Task: estimate the r2SCAN meta-GGA result for the bcc W Σ3 (111)[11̄0] symmetric tilt GB with Si at the boundary (interstitial solute, 1.44×10¹⁴ atoms/cm²).
Answer: shortest Si-W distance 2.31 Å, Bader charge of the Si solute -0.19 e and expansion normal to the boundary, relative to the clean one 0.15 Å